DFT results

- AlB2As3 [P63mc]: DFT (r2SCAN) density ρ 4.556 g/cm^3, mean nearest-neighbour distance 2.142 Å, unit cell dimension a 3.562 Å, unit-cell edge length c 18.14 Å, average distance from the As site to its first coordination shell 2.146 Å
- NaAuTeSe2 [C2/c]: DFT (PBEsol) density ρ 6.473 g/cm^3, mean nearest-neighbour distance 2.595 Å, unit cell dimension a 6.552 Å, lattice parameter b 10.61 Å, unit-cell edge length c 7.555 Å, lattice angle β of the conventional cell 98.93 °
- AuFeIBr3 [P1]: HSE06+D3 density ρ 4.811 g/cm^3, mean nearest-neighbour distance 2.397 Å, unit cell dimension a 5.898 Å, lattice parameter b 6.246 Å, unit-cell edge length c 7.164 Å, average distance from the I site to its first coordination shell 2.495 Å
- ordered Mo0.75W0.25Se3 [Cm]: r2SCAN+rVV10 density ρ 5.412 g/cm^3, mean nearest-neighbour distance 2.321 Å, unit cell dimension a 12.77 Å, lattice parameter b 9.245 Å, unit-cell edge length c 8.425 Å, lattice angle β of the conventional cell 118.9 °
- TlCuO2 [P63/mmc]: DFT (PBEsol) density ρ 8.169 g/cm^3, mean nearest-neighbour distance 1.923 Å, unit cell dimension a 3.476 Å, unit-cell edge length c 11.65 Å, mean distance between the thallium site and the 6 closest atoms 2.296 Å
- Co7Ni3 [C2/m]: DFT (PBEsol) density ρ 9.401 g/cm^3, mean nearest-neighbour distance 2.441 Å, unit cell dimension a 12.48 Å, lattice parameter b 3.465 Å, unit-cell edge length c 4.900 Å, lattice angle β of the conventional cell 101.0 °
- AlCu7 [P-6m2]: DFT (r2SCAN) density ρ 8.313 g/cm^3, mean nearest-neighbour distance 2.547 Å, unit cell dimension a 5.112 Å, unit-cell edge length c 4.164 Å, mean distance between the aluminum site and the 12 closest atoms 2.557 Å
- Zr2AlO5 [Cmcm]: DFT (r2SCAN) density ρ 4.793 g/cm^3, mean nearest-neighbour distance 1.952 Å, unit cell dimension a 3.863 Å, lattice parameter b 10.61 Å, unit-cell edge length c 9.790 Å, mean distance between the zirconium site and the 6 closest atoms 2.164 Å
- Mn3CdO4 [Pmmm]: DFT (r2SCAN) (remark: not the ground state) density ρ 6.118 g/cm^3, mean nearest-neighbour distance 2.222 Å, unit cell dimension a 3.187 Å, lattice parameter b 4.544 Å, unit-cell edge length c 6.396 Å, mean distance between the manganese site and the 6 closest atoms 2.244 Å
- Cr2RhCu [P4/mmm]: DFT (PBEsol) density ρ 9.316 g/cm^3, mean nearest-neighbour distance 2.529 Å, unit cell dimension a 3.576 Å, unit-cell edge length c 3.770 Å, mean distance between the rhodium site and the 12 closest atoms 2.575 Å
- Ca6NAsBi2 [Fm-3m]: DFT (r2SCAN) density ρ 4.449 g/cm^3, mean nearest-neighbour distance 2.705 Å, unit cell dimension a 10.37 Å, average distance from the Ca site to its first coordination shell 2.420 Å
- As3Se2S2 [C2/m]: DFT (r2SCAN) density ρ 4.338 g/cm^3, mean nearest-neighbour distance 2.452 Å, unit cell dimension a 15.25 Å, lattice parameter b 3.635 Å, unit-cell edge length c 6.675 Å, lattice angle β of the conventional cell 112.4 °
- Zn4Hg2S5Se [P3m1]: DFT (r2SCAN) density ρ 5.651 g/cm^3, mean nearest-neighbour distance 2.389 Å, unit cell dimension a 3.931 Å, unit-cell edge length c 19.80 Å, mean distance between the zinc site and the 4 closest atoms 2.371 Å
- CrPd12Zn3 [P4/mmm]: DFT (PBEsol) density ρ 11.17 g/cm^3, mean nearest-neighbour distance 2.702 Å, unit cell dimension a 3.836 Å, unit-cell edge length c 15.41 Å, mean distance between the palladium site and the 12 closest atoms 2.716 Å
- Mg2PbHg9S6Te6 [Cm]: DFT (r2SCAN) density ρ 6.774 g/cm^3, mean nearest-neighbour distance 2.627 Å, unit cell dimension a 7.635 Å, lattice parameter b 13.26 Å, unit-cell edge length c 14.84 Å, lattice angle β of the conventional cell 99.73 °
- TaMo2Se2Te4 [P3m1]: r2SCAN+rVV10 density ρ 7.606 g/cm^3, mean nearest-neighbour distance 2.682 Å, unit cell dimension a 3.511 Å, unit-cell edge length c 21.30 Å, mean distance between the tantalum site and the 6 closest atoms 2.610 Å
- PbCdS2 [P3m1]: DFT (r2SCAN) density ρ 5.318 g/cm^3, mean nearest-neighbour distance 2.617 Å, unit cell dimension a 4.197 Å, unit-cell edge length c 7.854 Å, average distance from the S site to its first coordination shell 2.649 Å
- AgNaVF6 [F-43m]: DFT (r2SCAN) density ρ 3.329 g/cm^3, mean nearest-neighbour distance 2.030 Å, unit cell dimension a 8.388 Å, mean distance between the sodium site and the 12 closest atoms 2.976 Å
- ScCuNiGe2 [I-4m2]: DFT (PBEsol) density ρ 6.934 g/cm^3, mean nearest-neighbour distance 2.468 Å, unit cell dimension a 3.841 Å, unit-cell edge length c 10.15 Å, mean distance between the scandium site and the 16 closest atoms 3.074 Å
- Rh5Fe [P4/mmm]: DFT (PBEsol) density ρ 12.00 g/cm^3, mean nearest-neighbour distance 2.619 Å, unit cell dimension a 2.666 Å, unit-cell edge length c 11.11 Å, mean distance between the iron site and the 12 closest atoms 2.603 Å
- Sn3SeTe2 [Immm]: DFT (r2SCAN) density ρ 6.241 g/cm^3, mean nearest-neighbour distance 3.085 Å, unit cell dimension a 4.421 Å, lattice parameter b 6.273 Å, unit-cell edge length c 13.24 Å, mean distance between the tin site and the 6 closest atoms 3.130 Å
- Ti2Mn2VNiAl2 [P-4m2]: DFT (r2SCAN) density ρ 5.442 g/cm^3, mean nearest-neighbour distance 2.613 Å, unit cell dimension a 4.288 Å, unit-cell edge length c 6.127 Å, mean distance between the nickel site and the 8 closest atoms 2.610 Å
- Sr2Pt3Ag4 [Fmmm]: DFT (PBEsol) density ρ 11.18 g/cm^3, mean nearest-neighbour distance 2.819 Å, unit cell dimension a 5.392 Å, lattice parameter b 9.431 Å, unit-cell edge length c 13.93 Å, mean distance between the platinum site and the 8 closest atoms 2.774 Å
- Pt3CuGe6 [R-3m]: DFT (r2SCAN) density ρ 10.27 g/cm^3, mean nearest-neighbour distance 2.561 Å, unit cell dimension a 4.082 Å, unit-cell edge length c 36.45 Å, average distance from the Ge site to its first coordination shell 2.794 Å
- B5PN2Sb2 [I-4m2]: DFT (r2SCAN) density ρ 5.197 g/cm^3, mean nearest-neighbour distance 1.900 Å, unit cell dimension a 3.179 Å, unit-cell edge length c 22.55 Å, mean distance between the nitrogen site and the 4 closest atoms 1.781 Å
- Ir3AgCu4 [Pmm2]: DFT (PBEsol) density ρ 14.73 g/cm^3, mean nearest-neighbour distance 2.559 Å, unit cell dimension a 2.672 Å, lattice parameter b 7.547 Å, unit-cell edge length c 5.247 Å, mean distance between the iridium site and the 12 closest atoms 2.655 Å
- Pb2Sb2Te3S2 [Cm]: DFT (r2SCAN) density ρ 6.015 g/cm^3, mean nearest-neighbour distance 2.779 Å, unit cell dimension a 13.77 Å, lattice parameter b 6.093 Å, unit-cell edge length c 10.00 Å, lattice angle β of the conventional cell 133.4 °
- RbH2I [Pmmn]: rev-vdW-DF2 density ρ 3.095 g/cm^3, unit cell dimension a 5.062 Å, lattice parameter b 5.326 Å
- Ne (neon) [Fm-3m]: HSE06+D3 (remark: doubtful: two programs disagree under rVV10) density ρ 1.856 g/cm^3, mean nearest-neighbour distance 2.945 Å, unit cell dimension a 4.164 Å, mean distance between the neon site and the 12 closest atoms 2.945 Å [observed: Ne (fcc, Fm-3m): density = 1.507 g/cm³ (0 K)]
- TaCoTe5 [Cmcm]: r2SCAN+rVV10 density ρ 7.997 g/cm^3, mean nearest-neighbour distance 2.601 Å, unit cell dimension a 3.636 Å, lattice parameter b 13.13 Å, unit-cell edge length c 15.27 Å, mean distance between the cobalt site and the 6 closest atoms 2.536 Å
- Co2Si3 [P-3m1]: DFT (r2SCAN) density ρ 5.805 g/cm^3, mean nearest-neighbour distance 2.264 Å, unit cell dimension a 3.804 Å, unit-cell edge length c 4.614 Å, average distance from the Si site to its first coordination shell 2.473 Å
- W2Se3I2Br2 [P1]: r2SCAN+rVV10 density ρ 6.191 g/cm^3, unit cell dimension a 7.593 Å, lattice parameter b 9.196 Å, unit-cell edge length c 9.475 Å